First-principles data

When PtTeS [P3m1] is calculated with HSE06+D3(BJ), the calculated band gap is 0.0 eV. When SnSeS [P3m1, no. 156] ((2,2) superlattice) is calculated with rev-vdW-DF2, the cell volume per atom is 25 Å^3/atom. When NaCl-type strontium oxide is calculated with AM05, the B_0 is 93 GPa. As measured, it has a bulk modulus of 91.21 GPa (rock salt, single crystal, 298 K, adiabatic, ultrasonic pulse). We ran LDA on TiV2MoN2 [Imm2] (remark: doubtful: it includes the strain energy of another functional's geometry) and found that its enthalpy of formation is -1.3 eV/atom. We ran r2SCAN on Zr4Co3Ga [P4/mmm, no. 123] and found that its N(E) within ~0.4 eV of E_F is 0.551 states/eV per atom, its spin polarisation of the electronic states near the Fermi level is 32.28 % and its largest local spin magnetic moment μ_spin is 1.424 μ_B. When Cr8InGa [P4/m, no. 83] ((1,1) superlattice) is calculated with r2SCAN+rVV10 (remark: not the ground state; doubtful), the reflectance R at λ = 589 nm is 60.57 %, the refractive index at 589 nm is 4.925, the optical extinction coefficient at a wavelength of 589 nm is 3.854, the refractive index at 193 nm is 1.546 and the optical extinction coefficient at a wavelength of 193 nm is 2.106. We ran MACE-MPA-0 (machine-learned potential) on GdZn2SiGe [P4/mmm, no. 123] ((1,1) superlattice) and found that its enthalpy of formation is -0.4 eV/atom. We ran HSE06 on BaCaPb [Pnma, no. 62] and found that its calculated band gap is 0.6 eV.